Q: What does phonons at Γ and the response to a field (r2SCAN+rVV10) give for magnesium ditelluride in Pbca (temperature: 600, bands: hse06, carriers: holes, doping: 19)?
A: The ε_s (AMSET input) is 12.3 and the ħω_po is 31 meV.

Q: What does phonons at Γ and the response to a field (r2SCAN+D4) give for zirconium(II) iodide in P6_3/mmc (temperature: 600, bands: hse06, carriers: electrons, doping: 19)?
A: The ε_s (AMSET input) is 11.3 and the ħω_po is 28 meV.

Q: What does phonons at Γ and the response to a field (r2SCAN) give for BePo in P63mc (temperature: 900, bands: hse06, carriers: electrons, doping: 19)?
A: The ε_s (AMSET input) is 9.5 and the ħω_po is 57 meV.

Task: estimate the phonons at Γ and the response to a field (r2SCAN+rVV10) result for Mg4HgCd2ZnSb16 in I222 (temperature: 600, bands: hse06, carriers: holes, doping: 19).
Answer: ε_s (AMSET input) 23.1 and ħω_po 10 meV

Task: estimate the phonons at Γ and the response to a field (r2SCAN+rVV10) result for NaCaHgBi in F-43m (temperature: 300, carriers: holes, doping: 19).
Answer: ε_s (AMSET input) 41.3 and ħω_po 12 meV

Task: estimate the phonons at Γ and the response to a field (r2SCAN) result for YGeSbTe4 in Pnma (temperature: 900, bands: hse06, carriers: holes, doping: 19).
Answer: ε_s (AMSET input) 31.7 and ħω_po 14 meV

Task: estimate the phonons at Γ and the response to a field (r2SCAN+rVV10) result for CaSb2Te4 in R-3m.
Answer: ε_s (AMSET input) 52.3 and ħω_po 18 meV

Q: What does phonons at Γ and the response to a field (r2SCAN+rVV10) give for CaGe3Te4 in R3m (temperature: 600, bands: hse06, carriers: holes, doping: 19)?
A: The ε_s (AMSET input) is 35.4 and the ħω_po is 19 meV.

Task: estimate the phonons at Γ and the response to a field (r2SCAN+rVV10) result for Nb2SiTe4 in P2_1/c (temperature: 600, bands: hse06, carriers: electrons, doping: 19).
Answer: ε_s (AMSET input) 17.7 and ħω_po 33 meV

Q: What does phonons at Γ and the response to a field (r2SCAN+rVV10) give for Al2BiAs in I-42d?
A: The ε_s (AMSET input) is 13.0 and the ħω_po is 38 meV.

Task: estimate the phonons at Γ and the response to a field (r2SCAN+rVV10) result for Sn3TeSe2 in Pnma (temperature: 600, carriers: electrons, doping: 19).
Answer: ε_s (AMSET input) 32.0 and ħω_po 20 meV

Q: What does phonons at Γ and the response to a field (r2SCAN+rVV10) give for digallium pentatelluride in I4/m (temperature: 600, bands: hse06, carriers: holes, doping: 19)?
A: The ε_s (AMSET input) is 22.0 and the ħω_po is 19 meV.